Computed values

When Ir2WHfO8 (Pmmm) is calculated with PBEsol, the mean density of states in a window of roughly ±0.4 eV centred on E_F is 0.400 states/eV per atom.
We ran LDA on In4N3Sb (Pmm2) (remark: doubtful) and found that its mean density of states in a window of roughly ±0.4 eV centred on E_F is 0.158 states/eV per atom.
When an Ir substitutional on Co (Ir_Co) (site 1 of 3) in Al6Co5Ru (P4/mmm) (1 of 10 replaced) is calculated with PBE, the mean density of states in a window of roughly ±0.4 eV centred on E_F is 0.389 states/eV per atom.
When AuLi3 (Fm-3m) is calculated with LDA, the mean density of states in a window of roughly ±0.4 eV centred on E_F is 0.334 states/eV per atom.
We ran PBE+D3(BJ) on 3R-calcium disilicide (remark: doubtful: the average over energy may be far from the value at the Fermi level itself, and can even change the other way) and found that its mean density of states in a window of roughly ±0.4 eV centred on E_F is 0.213 states/eV per atom.
We ran PBE+D3(BJ) on a neutral Se vacancy (site 3 of 4) in 4H-NbSe2 (P-6m2) (36-atom cell) (remark: doubtful) and found that its mean density of states in a window of roughly ±0.4 eV centred on E_F is 0.686 states/eV per atom.
When neutral W on the Mo site (W_Mo) in Mo2WTaSe8 (P-6m2) (36-atom supercell) is calculated with PBE+D3(BJ), the mean density of states in a window of roughly ±0.4 eV centred on E_F is 0.204 states/eV per atom.
When an In substitutional on Cd (In_Cd) in SnCdSb2 (R3m) (1 of 7 replaced) is calculated with rSCAN, the mean density of states in a window of roughly ±0.4 eV centred on E_F is 0.188 states/eV per atom.
When carborundum (P6_3/mmc) is calculated with revPBE (remark: doubtful), the mean density of states in a window of roughly ±0.4 eV centred on E_F is 0.088 states/eV per atom.
We ran SCAN on CrHf3N4 (P4/mmm) and found that its mean density of states in a window of roughly ±0.4 eV centred on E_F is 0.293 states/eV per atom, its spin polarization near E_F is 15.15 % and its highest spin magnetic moment among all atomic sites is 2.923 μ_B.
We ran PBE on Ni2Co2V4SiGe3 (Fmm2) (remark: doubtful) and found that its mean density of states in a window of roughly ±0.4 eV centred on E_F is 0.715 states/eV per atom and its spin polarization near E_F is 55.85 %.
We ran LDA on CuRh (P-6m2) and found that its mean density of states in a window of roughly ±0.4 eV centred on E_F is 1.256 states/eV per atom, its spin polarization near E_F is -3.95 % and its highest spin magnetic moment among all atomic sites is 0.100 μ_B.
When a neutral Ta vacancy in TaNbN2 (Pmm2) (32-atom cell) is calculated with revPBE, the mean density of states in a window of roughly ±0.4 eV centred on E_F is 0.229 states/eV per atom.
We ran LAK on Ge2SiC (Pmn2_1) and found that its mean density of states in a window of roughly ±0.4 eV centred on E_F is 0.225 states/eV per atom.
We ran r2SCAN on ordered Hf0.75Zr0.25C (Pm-3m) and found that its mean density of states in a window of roughly ±0.4 eV centred on E_F is 0.126 states/eV per atom, its arithmetic mean of the Voigt and Reuss shear moduli is 189.0 GPa, its aggregate Young's modulus Y (VRH) is 449.9 GPa and its excess enthalpy over a mechanical mixture of Fm-3m HfC and Fm-3m ZrC is 3.401 meV atom⁻¹.
We ran PBEsol on a Mo substitutional on W (Mo_W) (next to 1 Ge and 9 Si) in W3GeSi5 (Fmm2) (1 of 9 replaced) and found that its mean density of states in a window of roughly ±0.4 eV centred on E_F is 0.148 states/eV per atom.
We ran r2SCAN on an As substitutional on Se (As_Se) (next to 2 Hf and 1 Ta) in Ta2ZrHfSe8 (P2/m) (12.5% As doping) and found that its mean density of states in a window of roughly ±0.4 eV centred on E_F is 0.302 states/eV per atom.
We ran GFN1-xTB (tight binding) on a Sb substitutional on Se (Sb_Se) in TiSSe (P-6m2) (1 of 8 replaced) and found that its mean density of states in a window of roughly ±0.4 eV centred on E_F is 0.926 states/eV per atom.
When the neutral H interstitial (H_i) in HfTiCN (R3m) (28-atom supercell) is calculated with r2SCAN, the mean density of states in a window of roughly ±0.4 eV centred on E_F is 0.274 states/eV per atom.
We ran r2SCAN on a Ti substitutional on Cr (Ti_Cr) in Cr2CuSe4 (I4_1/amd) (1 of 8 replaced) and found that its mean density of states in a window of roughly ±0.4 eV centred on E_F is 0.260 states/eV per atom, its spin polarization near E_F is 50.21 %, its M_tot per cell is 18.87 μ_B and its highest spin magnetic moment among all atomic sites is 2.764 μ_B.
We ran r2SCAN+D3(BJ) on an O substitutional on P (O_P) (next to 1 Mo, 4 Ta and 1 W) in MoWTa2P4 (Amm2) (1 of 12 replaced) and found that its mean density of states in a window of roughly ±0.4 eV centred on E_F is 0.366 states/eV per atom.
When a neutral In vacancy (site 1 of 3) in In7Bi (P-6m2) (24-atom cell) is calculated with PBE+D3(BJ), the mean density of states in a window of roughly ±0.4 eV centred on E_F is 0.526 states/eV per atom.
We ran r2SCAN on a Zn substitutional on Sn (Zn_Sn) in SnGa (I-4m2) (1 of 16 replaced) and found that its mean density of states in a window of roughly ±0.4 eV centred on E_F is 0.524 states/eV per atom.
We ran LDA on Ni2Cu3La (Cmmm) and found that its mean density of states in a window of roughly ±0.4 eV centred on E_F is 0.459 states/eV per atom, its arithmetic mean of the Voigt and Reuss shear moduli is 57.71 GPa, its aggregate Young's modulus Y (VRH) is 152.8 GPa, its ω_max(Γ) of the simulation cell is 297.9 1/cm, its excess enthalpy over a mechanical mixture of P6/mmm LaNi5 and P6/mmm LaCu5 is -19.76 meV atom⁻¹ and its Poisson's ratio (Voigt–Reuss–Hill average) is 0.324.